Calculated properties

Task: estimate the rev-vdW-DF2 result for the sublimation Rh2(C11H19N2)4(s) → Rh2(C11H19N2)4(g) (C11H19N2 has SMILES CC(C)(C)c1cc(C(C)(C)C)[n-]n1) (molecular crystal, space group C2/c, 2 formula units per primitive cell) (remark: this method missed its lab check on differences between like compounds).
Answer: ZPE correction to the sublimation energy -1.1 kJ/mol

Q: What does r2SCAN give for an O atom (bonded to 2 Ga and 2 Zn; 3.55 Å from the defect) at interstitial H (charge -1; as a hydroxyl; nearest metals Zn at 2.6 Å, Ga at 2.6 Å, Zn at 2.7 Å, Zn at 2.8 Å and Ga at 2.9 Å) in amorphous Ga-Zn oxide (Ga:Zn = 1:1) (remark: not checked against measurements; a learned potential made the glass; metals trap two of the electrons; without the cell's charged background, about 0.2 eV higher per unit of positive charge; with the core hole its sign may differ)?
A: The ΔE<sub>B</sub>(O 1s, initial state) with respect to the pristine-film O average is -0.60 eV and the change in the atom's initial-state O 1s binding energy on introducing the defect is -0.60 eV.

Q: What does PBEsol ΔSCF on r2SCAN+rVV10 geometries give for a Si atom (in Cl3Si; bonded to 3 Cl, and to Si of the surface) of the adsorbed product of the step SiCl3* → SiCl2* + Cl* (earlier: Si2Cl6 dissociates at its bond to SiCl3; SiCl3 = trichlorosilyl) on clean Si(100)-p(2×2) with buckled dimers (coverage 0.85 per nm²) (remark: its lab check passed, but had no case like this; the product may have lower forms)?
A: The binding energy E<sub>b</sub> of the silicon 2p3/2 level with respect to the vacuum level of the surface without adsorbates (calibrated to one measured line) is 107.16 eV and the Si 2p3/2 relative binding energy (substrate line set to zero) is 2.82 eV.

Q: What does harmonic transition-state theory on RPBE//rev-vdW-DF2 give for RuCl4* → RuCl3* + Cl* on Al-terminated RuAl(100) with 5.6 Cl nm⁻² preadsorbed (1.07 nm² cell) (remark: the barrier may be too high, as the path starts above the reactants' lowest state; the layer rearranges into a higher form than its reference, and a lower one may exist; the search may have missed a lower arrangement of the layer; may be too fast, as any rise to the separated fragments isn't counted)?
A: The log10(k<sub>f</sub>/s⁻¹) at 200 °C is 7.3, the log10(k<sub>f</sub>/s⁻¹) at 300 °C is 8.4, the log10(k<sub>f</sub>/s⁻¹) at 400 °C is 9.2 and the log10 of the reactive sticking coefficient at 300 °C, neglecting site blocking by the layer is 0.0.

Q: What does r2SCAN+rVV10 give for the polar Pca2₁ phase of HfO<sub>2</sub> with 6.25 cat.% Y and 6.25 cat.% P (stress-free, one quasi-random Hf28Y2P2O64 cell) (remark: not checked against measurements)?
A: The bulk modulus (Voigt–Reuss–Hill average) is 175 GPa and the Hill shear modulus, G<sub>H</sub> is 69 GPa.

Task: estimate the HSE06 on r2SCAN geometries result for an extra Fe atom in organosilicate glass (SiCOH) whose bridges are one-quarter CH<sub>2</sub> (Fermi level at mid-gap) (remark: not checked against measurements; the glass is a bond-switching model).
Answer: stable charge state q 0.00 e

Task: estimate the HSE06 on r2SCAN geometries result for a Zn atom (bonded to 4 O; 2.92 Å from the defect) at interstitial H (charge -1; as a hydroxyl; nearest metals Zn at 2.5 Å, Zn at 2.6 Å, Zn at 2.7 Å, Zn at 2.8 Å and Zn at 2.9 Å) in a-GaZnO (Ga:Zn = 1:5) (remark: such values missed their lab check; a learned potential made the glass; metals trap two of the electrons, and in HSE06 such forms are almost never as stable as charge +1; includes a lasting rearrangement of the glass).
Answer: zinc-67 quadrupolar coupling C_Q 16.5 MHz

Q: What does r2SCAN+rVV10 give for a gain peak (mostly the umbrella of CH3 bonded to N) in the infrared difference spectrum (after less before, reacting groups only, field normal to the surface, 20 cm-1 line width) of the step Ge-H* + Hf(NMe2)4 → Ge-Hf(NMe2)3* + HNMe2 on fully H-covered Ge(111) surface (one terminal H per first-layer Ge) (1.2 nm² cell) (remark: not checked against measurements; the product may have lower forms)?
A: The IR intensity gain per cell, expressed as a single line of equal peak height is 1.9 km/mol.

Task: estimate the HSE06 result for P on N's site next to interstitial H in wurtzite GaN (P63mc) (net spin 1 μB at charge 0 and 0 μB at charge -1, in a metastable form at charge 0) (remark: one charge is never the lowest (negative U); such values missed their lab check).
Answer: E(q = 0, R<sub>eq</sub> of q = -1) − E(q = 0, R<sub>eq</sub> of q = 0) 0.63 eV, Huang–Rhys factor in charge state 0, starting from the geometry of charge state -1 15, 1D effective phonon energy ħΩ, charge 0, 0/-1 CCD 36 meV, E(q = -1, R<sub>eq</sub> of q = 0) − E(q = -1, R<sub>eq</sub> of q = -1) 0.95 eV, Huang–Rhys factor in charge state -1, starting from the geometry of charge state 0 19 and 1D effective phonon energy ħΩ, charge -1, 0/-1 CCD 47 meV

Task: estimate the rev-vdW-DF2 result for the decomposition of surface-bound MoO<sub>2</sub>Cl<sub>2</sub> to surface-bound MoOCl<sub>2</sub> and O on Mo(321) with 16.2 coadsorbed B atoms per nm² (1.11 nm² cell) (remark: this method missed its lab check on clean surfaces' barriers; it may split as it lands; the search may have missed a lower arrangement of the layer).
Answer: activation barrier relative to the adsorbed reactant 1.11 eV

Q: What does HSE06 give for Ge on Al's site next to N on O's site in alpha-Al2O3 (R-3c) (charge -1, spin 1/2, about C1 symmetry, nucleus: O with 3 Al at 1.81 to 1.94 Å and 1 Ge at 2.20 Å, 2.2 Å from the atom with the most spin) (remark: this charge is never the stable one)?
A: The isotropic ¹⁷O HFCC is -47.1 MHz, the ¹⁷O dipolar hyperfine coupling T (A∥ = a<sub>iso</sub> + 2T) is -8.48 MHz, the quadrupolar coupling constant χ of oxygen-17 is 2.14 MHz, the η<sub>Q</sub> is 0.49, the Voronoi atomic spin population ρ is 0.054 electrons and the s contribution to the site's PAW-sphere spin magnetisation is 0.005 electrons.

Task: estimate the r2SCAN-D4/SMD//B3LYP-D4 result for the aqueous oxidation of the In-As bond of In(OH)2(H2O)-AsH2 (a cluster model of InAs) by H2O2 (2 further explicit waters, etchant at 1 mol/L, multistep oxidation) (remark: this method missed its lab check; the metal has fewer neighbors than in many solids, so may react far more easily than its film; the metal may hold too few waters; ωB97M-V's barriers on metals are below measured ones).
Answer: maximum Gibbs energy rise from the reactants or any minimum to a later transition state at 25 °C 73.4 kJ/mol and lg(k/s⁻¹) per bond from Eyring theory at 25 °C and c(etchant) = 1 mol/L -0.1

Task: estimate the HSE06 result for Ir<sub>Si</sub> in zirconium silicate (ZrSiO<sub>4</sub>) (#141).
Answer: zero-phonon line (ZPL) for hole capture at q = -1 3.75 eV, d<sub>FC</sub> (hole capture, initial charge state -1) 0.82 eV, average vibrational quantum for hole capture by a center of charge -1 84 meV, lower bound to the Huang-Rhys S factor for hole capture at a centre in charge state -1 9.7, classical barrier for nonradiative hole capture in charge state -1 2.64 eV and luminescence band maximum for radiative capture of a hole by the defect with charge -1 2.93 eV

Q: What does PBEsol ΔSCF on HSE06 geometries give for an O atom (bonded to 1 H at 1.00 Å, 2 Hf at 2.12 to 2.56 Å and 1 Zn at 2.17 Å; bonded to the added H; 1.0 Å into the amorphous HfO2 from the interface) at Al on In's site with added H (charge +1; 0.6 Å into the amorphous In3GaZn2O8 from the interface) in a stack of a-HfO<sub>2</sub> on a-In<sub>3</sub>GaZn<sub>2</sub>O<sub>8</sub> (remark: atoms' shifts narrowly missed their lab check; one small model of the interface)?
A: The O 1s chemical shift from the average binding energy in the bulk-like region of the amorphous HfO<sub>2</sub> in the absence of the defect is 1.04 eV, the ΔE<sub>init</sub>(O 1s) relative to the mean binding energy inside defect-free a-HfO<sub>2</sub> is 0.64 eV and the final-state contribution to the O 1s core-level shift relative to the mean line inside defect-free amorphous HfO<sub>2</sub> is 0.40 eV.

Q: What does rev-vdW-DF2 give for the band of the bend of CH bonded to two C and Ru (the 4th highest in wavenumber of 4 such; 6 modes per cell) at the reacting site before the step O-H* + O-Ru(C5H5)* → (O)2Ru* + CpH (earlier: RuCp2 binds at O-H and loses Cp as CpH) on a-SiO<sub>2</sub> (4.1 OH/nm²) (1.5 nm² cell) (remark: such values missed their lab check in r2SCAN+rVV10; one small patch, and a learned potential made the glass)?
A: The intensity-weighted harmonic frequency ΣI_iω_i/ΣI_i is 823 1/cm.

Q: What does G0W0@ωB97X-D3(BJ)//ωB97X-D3(BJ) give for gaseous AlF3(NHMe2) (name: (dimethylamine)trifluoroaluminium)?
A: The ionization energy of occupied level 1, counted from the highest, degenerate levels grouped is 12.8 eV.

Q: What does HSE06 on r2SCAN geometries give for an In atom (neighbours O at 2.12, 2.15, 2.16, 2.18 and 2.23 Å; nearest metal Zn at 3.01 Å; 4.53 Å from the defect) at an O vacancy holding one H (charge 0; as H on metal; the missing O was bonded to 1 In and 2 Zn; nearest metals Zn at 1.6 Å, In at 2.1 Å, Zn at 2.3 Å, In at 2.9 Å and Zn at 3.4 Å) in a-InZnO (In:Zn = 1:1) (remark: not checked against measurements; a learned potential made the glass; this method's Ga and In couplings were 30 to 70% too small in two measured radicals; the isotropic part lacks core polarization; this form is never the stable one in HSE06)?
A: The isotropic hyperfine interaction with the indium-115 nucleus is 78.8 MHz, the ¹¹⁵In hyperfine coupling tensor principal component (smallest in magnitude) is 73.0 MHz, the second-strongest principal hyperfine coupling to the indium-115 nucleus is 73.4 MHz and the ¹¹⁵In HFCC (largest-magnitude principal component) is 90.0 MHz.

Task: estimate the r2SCAN+rVV10 result for Ru(10-10) + 17.4 F/nm² (adsorbed on the bare surface) (0.92 nm² cell) (remark: a rebuilt layer, which a real surface needn't reach; from a provisional projection; its electronic state is in doubt; r2SCAN+rVV10's magnetism here may be an artefact).
Answer: F-Ru ICOHP (avg.), added F attached to 2 Ru -2.30 eV and ICOBI bond index of the F–Ru bonds, averaged over added F with Ru coordination number 2 0.27

Task: estimate the r2SCAN+rVV10 result for the reaction Ni* + F* + Zn(C2H5)2(g) → Ni(C2H5)* + ZnF(C2H5)(g) at a top Ni atom (originally bonded to 5 F) on NiF2(110) (1.20 nm² cell) (remark: not checked against measurements).
Answer: ΔE of ligand uptake 0.94 eV

Q: What does TASK on r2SCAN geometries give for anatase TiO<sub>2</sub> (I41/amd) doped with Ce on 3.12% of the Ti sites (9.1×10²⁰ cm⁻³) (periodic array of neutral dopants, at the undoped r2SCAN lattice, no spin-orbit coupling) (remark: the same calculation in HSE06 missed its lab check)?
A: The calculated change in E<sub>g</sub> with doping (host-like valence edge to host-like conduction edge) is 0.051 eV.

Q: What does r2SCAN on HSE06 geometries give for V<sub>O</sub>–C<sub>O</sub> in beta-gallium oxide (#12) (charge -1, spin 1/2, on the O site with 3 Ga at a mean 1.91 Å and the O site with 4 Ga at a mean 2.01 Å, about Cs symmetry, nucleus: Ga with 3 O at 1.86 to 1.89 Å, with the most spin) (remark: this charge is never the stable one; the isotropic part lacks core polarization; in a test radical the isotropic part was over 25% off the all-electron value)?
A: The Fermi contact term for ⁶⁹Ga is 3196 MHz and the ⁶⁹Ga anisotropic hyperfine parameter b (A∥ = a + 2b) is 84.9 MHz.

Q: What does HSE06 ΔSCF on r2SCAN+rVV10 geometries give for a C atom (bonded to 3 H and N; one of 6 alike) of intact adsorbed SiH(NMe2)3 on hydroxylated (-111) surface of monoclinic ZrO<sub>2</sub> with 4.5 bridging OH groups per nm² (coverage 0.75 per nm²) (remark: its lab check passed, but had no case like this; a bond of the surface opens)?
A: The binding energy E<sub>b</sub> of the carbon 1s level with respect to the vacuum level of the surface without adsorbates (calibrated to one measured line) is 290.58 eV.

Task: estimate the ωB97M-V//ωB97X-D3(BJ) result for gaseous Rh(acac)(CO) (name: (acetylacetonato)(carbonyl)rhodium).
Answer: Rh 4d character of the added electron's orbital in the geometry-optimised anion 52 %, Rh 5s character of the added electron's orbital in the geometry-optimised anion 31 % and O 2p character of the added electron's orbital in the geometry-optimised anion 6 %

Task: estimate the DD-PBE0 result for molecular O<sub>2</sub> at an interstitial site in a-InGaZnO<sub>4</sub> with a reduced density of 4.75 g/cm³ (at a site beside a void where it rests at charge 0 as a triplet O2 molecule, with O bonded to Zn at 2.42 Å, and O bonded to no metal, Fermi level at the conduction band minimum, against O2 gas) (remark: a learned potential made the glass; not checked against measurements, and a related check on crystals missed; without dispersion; one site in one model).
Answer: E<sub>form</sub>, charge state 0 -0.02 eV, E<sub>form</sub>, charge state -1 -1.08 eV and E<sub>form</sub>, charge state -2 -1.91 eV